Calculated properties

HSE06 run on SbAlO3 (No. 160) finished: volume = 11.4 Å³/atom
PBEsol run on Sn7S6Se (R-3) finished: formation energy = -0.46 eV/atom
rev-vdW-DF2 run on PdSBr (No. 12) finished: volume = 22.9 Å³/atom
r2SCAN run on Sr2RuCuZn6 (No. 12), +3% equibiaxial strain in (001) finished: volume = 21.0 Å³/atom
r2SCAN run on Cu4PbSiS4Se2 (No. 8) finished: volume = 20.3 Å³/atom
r2SCAN run on WRh2Al3 (P4/mmm) finished: density = 9.400 g/cm³, mean distance to the nearest neighbour = 2.590 Å, lattice constant a = 2.932 Å, lattice constant c = 9.671 Å, mean distance from the W site to its 8 nearest neighbours = 2.765 Å
PET-MAD-S 1.6 (machine-learned potential) run on Li2PbF6 (P321) finished: shear modulus (Hill average) = 20.00 GPa, Young's modulus (Hill average) = 51.87 GPa, elastic constant C11 = 75.09 GPa, elastic constant C12 = 34.00 GPa, elastic constant C13 = 27.28 GPa, elastic constant C33 = 60.21 GPa
GW (G0W0 from r²SCAN) run on Li8SnGeO8 (No. 38) finished: calculated smallest direct gap = 5.993 eV, median energy of the optical transitions = 12.70 eV